According to r2SCAN+rVV10, Pm-3n Nb3Te(100) on I41/amd TiO2(112) (remark: this method failed a lab check: work of separation) has a work of separation of 2.48 J/m².
At the r2SCAN level, H2N9Ta5 (space group C2/m, monoclinic) shows a formation energy of -1.09 eV/atom.
According to r2SCAN with HSE06 band edges, TaN on amorphous ZrO2 (remark: a learned potential made the glass; doubtful) has a hole barrier of 4.10 eV.
According to r2SCAN+rVV10 with HSE06 band edges, a film of hexagonal InN(0001)A on tetragonal KInTe2(110) has a valence offset (film less substrate) of -0.204 eV and a conduction offset (film less substrate) of -1.13 eV.
At the r2SCAN+rVV10 with HSE06 band edges level, a film of tetragonal K2MgH4(001) on α-Zn2SiO4(21-31) shows a valence offset (film less substrate) of 0.834 eV and a conduction offset (film less substrate) of 0.587 eV.
According to r2SCAN+rVV10, a hexagonal BeO(10-10)/orthorhombic CsPbBr3(010) stack has a work of separation of 0.608 J/m², a shortest distance across of 2.46 Å and an interface dipole of -0.605 eV.
According to r2SCAN+rVV10, a cubic SrS(100)/monoclinic As2Se3(010) stack has a work of separation of 0.357 J/m², a shortest distance across of 3.03 Å and an interface dipole of -0.445 eV.
At the r2SCAN+rVV10 with HSE06 band edges level, the fcc Pt(111)/hexagonal GaS(0001) interface (remark: this method failed a lab check: a barrier's change between two metals on one substrate) shows an electron barrier of 0.802 eV and a hole barrier of 1.48 eV.
According to HSE06 with spin–orbit coupling, a Ga0.5625In0.4375As/In0.125Al0.875As0.6875Sb0.3125 heterostructure, pseudomorphic on In0.9125Al0.0875As(001) has an electron barrier from the first layer into the second of 0.941 eV, a hole barrier from the first layer into the second of 0.173 eV, a calculated first layer's gap of 0.262 eV and a calculated second layer's gap of 1.38 eV.
At the r2SCAN+rVV10 level, a rutile RuO2(100)/α-MoB(001) stack, coincidence cell 2 shows a work of separation of 3.03 J/m², a shortest distance across of 1.39 Å and a contact potential of 1.10 eV.
According to r2SCAN+rVV10 with HSE06 band edges, the hexagonal Hf(0001)/TiO2(112) (I4_1/amd) interface (remark: this method failed a lab check: a barrier's change between two metals on one substrate) has an electron barrier of 0.162 eV and a hole barrier of 3.43 eV.
At the r2SCAN+rVV10 with HSE06 band edges level, P212121 As2O5(110) on R-3m B(10-11) shows a valence offset (film less substrate) of -2.46 eV and a conduction offset (film less substrate) of -0.725 eV.
According to r2SCAN+rVV10, P-6m2 LiPd(10-11) on P63mc GaN(10-10) (remark: this method failed a lab check: work of separation) has a work of separation of 1.90 J/m².
At the r2SCAN+rVV10 with HSE06 band edges level, Fm-3m SrSe(100) on Fm-3m LaP(100) shows a valence offset (film less substrate) of -1.28 eV and a conduction offset (film less substrate) of 1.58 eV.
At the r2SCAN+rVV10 with HSE06 band edges level, a film of rock-salt KF(100) on α-SrBr2(001), coincidence cell 2 shows a valence offset (film less substrate) of -2.12 eV and a conduction offset (film less substrate) of 0.770 eV.
At the r2SCAN+rVV10 with HSE06 band edges level, a film of cubic SrF2(110) on rhombohedral RbLaO2(10-14) shows a valence offset (film less substrate) of -3.68 eV and a conduction offset (film less substrate) of 0.650 eV.
According to r2SCAN, Si(110) covered by LaSi has an interface energy of 0.534 J/m².
According to HSE06 with spin–orbit coupling, a Ga0.8125Al0.1875N/Ga0.1875Al0.8125N heterostructure, pseudomorphic on Ga0.8125Al0.1875N(0001) has an electron barrier from the first layer into the second of 0.815 eV, a calculated first layer's gap of 3.60 eV and a calculated second layer's gap of 4.77 eV.
At the r2SCAN with HSE06 band edges level, BeTe(001) covered by Sn (remark: this method failed a lab check: a barrier's change between two contacts on one III–V crystal; this method failed a lab check: a barrier's change between two nitrides or other such compounds on Si or Ge) shows an electron barrier of 1.58 eV and a hole barrier of 0.833 eV.
At the r2SCAN level, La2Na2O11SrTi2Zr (space group P4bm, tetragonal) shows a density of 5.03 g/cm³, an energy above competing phases of 64 meV/atom and a cohesive energy of 6.34 eV/atom.
At the r2SCAN level, LuB3 (space group Cmmm) shows a magnetic moment of 0.00 μB/atom.
At the r2SCAN level, Si(001) covered by Y shows an interface energy of -2.05 J/m².
At the r2SCAN+rVV10 level, Ir(001) on Sc2O3(110) (bixbyite structure) (remark: this method failed a lab check: a work of adhesion's change between two substrates) shows a work of separation of 1.73 J/m², a work of adhesion (at most twice the metal's surface energy) of 1.73 J/m² and a contact angle of 121 degrees.
According to r2SCAN+rVV10, single-layer InSe/1T-TaSe2 has a unrelaxed work of separation of 0.247 J/m², a spacing of 3.39 Å, a work function of the contact of 4.84 eV and a change of vacuum level on adding the sheet of -0.00484 eV.
At the r2SCAN level, CdS(10-10) covered by ZrC shows an interface energy of -0.545 J/m².
According to r2SCAN+rVV10, Ir(001) on top of LaInO3(010) has a spacing of 1.87 Å.
According to r2SCAN+rVV10, a tetragonal LaOBr(001)/hexagonal CuI(10-10) stack has a work of separation of 0.121 J/m², a shortest distance across of 3.67 Å and an interface dipole of 0.368 eV.
According to r2SCAN, B3Zr (space group R-3m, rhombohedral) has a formation energy of -0.40 eV/atom.
According to r2SCAN with HSE06 band edges, ZnSe(001) covered by TiAl (remark: this method failed a lab check: a barrier's change between two contacts on one III–V crystal; this method failed a lab check: a barrier's change between two nitrides or other such compounds on Si or Ge) has an electron barrier of 1.09 eV and a hole barrier of 1.20 eV.
According to r2SCAN, BeGe2Ti6 (space group P-62m, hexagonal) has a shear modulus of 86 GPa and a Young's modulus of 213 GPa.
According to r2SCAN+rVV10 with HSE06 band edges, P21/c ZrO2(111) on I-42m Ag2ZnSnS4(110) has a valence offset (film less substrate) of -2.17 eV and a conduction offset (film less substrate) of 1.71 eV.
According to r2SCAN, B2Hf3N2 (space group P6_3/mmc, hexagonal) has a shear modulus of 204 GPa and a Young's modulus of 487 GPa.